In-Ga-Zn oxide (amorphous, 1:3:2 metal atomic ratio), O atom (neighbours Ga at 1.86 Å (which has 4 O), Ga at 1.96 Å (5 O), Ga at 1.98 Å (4 O); 5.26 Å from the defect) at an O vacancy (charge +1; the missing O was bonded to 3 Ga; nearest metals Ga at 2.1 Å, Ga at 2.5 Å, Ga at 2.6 Å, Zn at 2.7 Å and Ga at 3.5 Å); DFT (r2SCAN) (remark: not checked against measurements; a learned potential made the glass; this form is never the stable one in HSE06); ¹⁷O a_iso: -85.0 MHz; smallest-magnitude principal value of the ¹⁷O hyperfine tensor: -66.0 MHz; ¹⁷O hyperfine tensor eigenvalue of second-largest magnitude: -66.0 MHz; ¹⁷O hyperfine tensor eigenvalue of greatest magnitude: -123 MHz
amorphous In-Ga oxide (In:Ga = 3:1), O atom (neighbours In at 2.08 Å (which has 4 O), In at 2.09 Å (4 O), In at 2.18 Å (6 O); 2.89 Å from the defect) at an O vacancy with one H 3.4 Å away (charge 0; as H on metal; the missing O was bonded to 2 In and 1 Ga; the metals nearest to the vacant site are In at 2.0 Å, In at 2.1 Å, In at 3.4 Å, In at 3.5 Å and In at 3.7 Å); LAK on r2SCAN geometries (remark: not checked against measurements; a learned potential made the glass; this form is never the stable one in HSE06); ¹⁷O a_iso: -102 MHz; smallest-magnitude principal value of the ¹⁷O hyperfine tensor: -79.0 MHz; ¹⁷O hyperfine tensor eigenvalue of second-largest magnitude: -80.0 MHz; ¹⁷O hyperfine tensor eigenvalue of greatest magnitude: -149 MHz
InGaZnO4 quenched into the amorphous state at 3 K ps⁻¹, O atom (neighbours Ga at 1.85 Å (which has 2 O), Zn at 2.00 Å (4 O), In at 2.20 Å (6 O), In at 2.36 Å (6 O); 3.06 Å from the defect) at an O vacancy holding one H (charge 0; as H on metal; the missing O was bonded to 2 In and 1 Ga; nearest metals Ga at 1.7 Å, In at 2.0 Å, In at 2.4 Å, Ga at 3.3 Å and Zn at 3.4 Å); HSE06 on r2SCAN geometries (remark: not checked against measurements; a learned potential made the glass; it may ionize in a larger cell; this form is never the stable one in HSE06); ¹⁷O a_iso: -49.2 MHz; smallest-magnitude principal value of the ¹⁷O hyperfine tensor: -39.3 MHz; ¹⁷O hyperfine tensor eigenvalue of second-largest magnitude: -39.8 MHz; ¹⁷O hyperfine tensor eigenvalue of greatest magnitude: -68.5 MHz
In-Ga-Zn oxide (amorphous, 1:2:1 metal atomic ratio), O atom (neighbours Ga at 1.92 Å (which has 4 O), In at 2.23 Å (4 O), In at 2.23 Å (6 O); 3.18 Å from the defect) at an O vacancy with one H 3.8 Å away (charge 0; as H on metal; the missing O was bonded to 1 In and 2 Ga; the metals nearest to the vacant site are In at 1.5 Å, Ga at 1.8 Å, Zn at 2.3 Å, Ga at 2.8 Å and Zn at 3.7 Å); HSE06 on r2SCAN geometries (remark: not checked against measurements; a learned potential made the glass; this form is never the stable one in HSE06); ¹⁷O a_iso: -35.9 MHz; smallest-magnitude principal value of the ¹⁷O hyperfine tensor: -19.0 MHz; ¹⁷O hyperfine tensor eigenvalue of second-largest magnitude: -19.2 MHz; ¹⁷O hyperfine tensor eigenvalue of greatest magnitude: -69.4 MHz